Calculated properties

Q: What does r2SCAN+rVV10 with HSE06 band edges give for the trigonal BaZnO2 (01-12)/tetragonal CuGaSe2 (101) interface?
A: The valence band offset ΔE_v (positive if lower in CuGaSe2) is -2.12 eV and the conduction band offset ΔE_c (positive if lower in CuGaSe2) is 0.495 eV.

Q: What does r2SCAN with hybrid band edges give for amorphous Y0.6Al0.4O1.5 on GaN (remark: a learned potential made the glass)?
A: The valence band offset ΔE_v (positive if lower in Y0.6Al0.4O1.5) is 1.19 eV.

Task: estimate the r2SCAN+rVV10 result for the tetragonal Nb5Te4 (100)/monoclinic PbTi3O7 (001) interface, lattice match 2 (remark: this method failed a lab check: work of separation).
Answer: work of separation per unit area 0.407 J m-2

Q: What does r2SCAN+rVV10 with HSE06 band edges give for R-3m KYS2(0001) on I41/amd TbPO4(100) (remark: 4f levels left out)?
A: The valence band offset ΔE_v (positive if lower in TbPO4) is 5.85 eV and the conduction band offset ΔE_c (positive if lower in TbPO4) is 1.19 eV.

Q: What does r2SCAN+rVV10 give for Na (110)/baddeleyite-structured HfO2 (001) (remark: this method failed a lab check: a work of adhesion's change between two substrates)?
A: The interface separation energy is 0.900 J m-2, the work of adhesion (limited to the metal's work of cohesion) is 0.526 J m-2 and the contact angle θ is 0 deg.

Q: What does r2SCAN+rVV10 with HSE06 band edges give for trigonal HfTe2 (0001)/rhombohedral LaAlO3 (0001) (remark: this method failed a lab check: a barrier's change between two metals on one substrate)?
A: The electron injection barrier is 3.01 eV and the hole injection barrier is 2.24 eV.

Task: estimate the r2SCAN+rVV10 result for P-4m2 AlInP2(100) [zincblende (110)] on Pm-3m BaSnO3(110).
Answer: work of separation per unit area 1.94 J m-2, shortest distance across the interface 1.80 Å and interface dipole barrier 1.31 eV

Task: estimate the r2SCAN+rVV10 result for the hexagonal MnTe (10-10)/rhombohedral NaYS2 (0001) interface.
Answer: work of separation per unit area 0.237 J m-2, shortest distance across the interface 3.39 Å and interface dipole barrier 0.845 eV

Task: estimate the r2SCAN+rVV10 with HSE06 band edges result for the trigonal Ho2O2Se (01-11)/cubic Si (110) interface, lattice match 3 (remark: 4f levels left out).
Answer: valence band offset ΔE_v (positive if lower in Si) -1.39 eV and conduction band offset ΔE_c (positive if lower in Si) 0.459 eV

Q: What does r2SCAN+rVV10 give for the hexagonal WN (10-10)/rhombohedral InSe (0001) interface (remark: this method failed a lab check: work of separation)?
A: The work of separation per unit area is 0.336 J m-2.

Q: What does r2SCAN+rVV10 give for the hexagonal MnTe (0001)/tetragonal Tb2O2Te (102) interface, lattice match 2?
A: The work of separation per unit area is 0.392 J m-2, the shortest distance across the interface is 3.27 Å and the interface dipole barrier is 0.763 eV.

Q: What does r2SCAN+rVV10 with HSE06 band edges give for the hexagonal MoTe2 (0001)/trigonal SnS2 (0001) interface, lattice match 2?
A: The valence band offset ΔE_v (positive if lower in SnS2) is 1.49 eV and the conduction band offset ΔE_c (positive if lower in SnS2) is 0.412 eV.

Task: estimate the r2SCAN+rVV10 result for the trigonal AlPO4 (0001)/hexagonal MoS2 (0001) interface.
Answer: work of separation per unit area 0.315 J m-2, shortest distance across the interface 2.68 Å and interface dipole barrier 0.798 eV

Task: estimate the r2SCAN+rVV10 result for the trigonal Sb2Te (0001)/monoclinic AlGa3N4 (010) [wurtzite (11-20)] interface (remark: this method failed a lab check: work of separation).
Answer: work of separation per unit area 0.592 J m-2

Task: estimate the r2SCAN+rVV10 result for the orthorhombic Ni2Si (101)/rhombohedral Bi2GeTe4 (0001) interface.
Answer: shortest distance across the interface 2.46 Å and interface dipole barrier 0.268 eV

Task: estimate the r2SCAN+rVV10 result for the ilmenite-type CaSnO3 (0001)/rhombohedral GeSb2Te4 (0001) interface.
Answer: work of separation per unit area 0.340 J m-2, shortest distance across the interface 3.36 Å and interface dipole barrier -0.636 eV